Simulation summary

We ran r²SCAN+rVV10 on SnSe (P21/m) and found that its effective mass of electrons is 0.19 m0.
We ran DFT-PBEsol on Er2Si2O7 (1 1 0) (C2/m) (film thickness 5.3 Å) and found that its ionization potential (IP) is 6.06 eV.